DFT results

a free-standing (101) film of 5 cation layers cut from tetragonal (P42/nmc) Hf0.5Zr0.5O2, indexed on a 3.6 × 3.6 × 5.2 Å cell, Hf and Zr in alternate planes, with 3 H2O taken up on each face per 45 Å² cell / r2SCAN on r2SCAN+rVV10 geometries (remark: not checked against measurements; it may have no barrier to the lower form; only metastable) / formation energy relative to monoclinic P21/c bulk and gas-phase H2O at 0 K 98.3 meV per cation
freestanding (100)-oriented monoclinic ZrO2 (P21/c) thin film with a thickness of 6 cation layers, double-sided H2O adsorption, 2 per side per 28 Å² cell / PBEsol on r2SCAN+rVV10 geometries (remark: not checked against measurements) / formation energy relative to monoclinic P21/c bulk and gas-phase H2O at 0 K -69.2 meV per cation
nonpolar o-phase (Pbcn) HfO2 (001) film with 6 layers of metal ions and vacuum on both sides, top and bottom surfaces each with 2 H2O added per 28 Å², Miller indices of the 4.9 × 5.7 × 5.2 Å cell / LDA on r2SCAN+rVV10 geometries (remark: not checked against measurements) / formation energy relative to monoclinic P21/c bulk and gas-phase H2O at 0 K 6.7 meV per cation / ΔE_bulk of the parent phase relative to the m-phase (P21/c) 184.9 meV per cation